Computed values

We ran HSE06 ΔSCF on an O atom (bonded to 3 Al at 1.78 to 2.08 Å; 1.9 Å from the defect's centre; 2.5 Å into the amorphous Al2O3 from the interface at the C face (000-1) of 4H-SiC) at an O vacancy (charge +2; 2.1 Å into the amorphous Al2O3 from the interface at the C face (000-1) of 4H-SiC) in a stack of 4H-SiC(0001)/Al2O3 interface structure (remark: atoms' shifts narrowly missed their lab check; one small model of the interface; includes a wider rearrangement of the stack) and found that its EB(O 1s, with defect) − EB(O 1s, same atom without defect) is 0.97 eV.